Simulation summary

| Crystal | Space group | Case | Functional | Remark | Result |
|---|---|---|---|---|---|
| (11-20)-oriented InTi2S surface | R3m | film thickness 8.4 Å | r²SCAN | - | computed E_gap 0.0 eV |
| (10-10)-oriented Sn2Al3RhLa3 surface | P-62m | film thickness 19.3 Å | rev-vdW-DF2 | - | density of states within about 0.2 eV of the Fermi energy 0.505 states/eV per atom |
| Ag4Cu | I4/mmm | neutral Ag-on-Cu antisite, 25-atom cell | BEEF-vdW | - | density of states within about 0.4 eV of the Fermi energy 0.273 states/eV per atom |
| TaLaBa2O6 | R-3 | lithium replacing tantalum, site fraction 1/4 | r2SCAN+D3(BJ)-ATM | - | energy of substitution 13.5 eV |
| HgCd2MgS4 | P3m1 | neutral sulfur-on-mercury antisite defect, 32 atoms per supercell, pure elements as reference | LDA | doubtful: it includes the strain energy of another functional's geometry | E_f 1.9 eV |
| CaSn2Te3 | P-3m1 | (10-10) surface, 7.7 Å film | r2SCAN+rVV10 | - | ionization potential (IP) 4.9 eV |
| ZrHfI2Br2Cl2 | C2 | - | LDA | doubtful: it includes the strain energy of another functional's geometry | mixing enthalpy with respect to C2 HfZrI4Cl2 and C2 HfZrBr4Cl2 1.115 meV per atom |
| GaPt3Sr2Si4 | P-4m2 | neutral gallium-on-silicon antisite defect (site 2 of 3), 30-atom simulation cell | GGA-PBEsol | - | density of states within about 0.4 eV of the Fermi energy 0.385 states/eV per atom |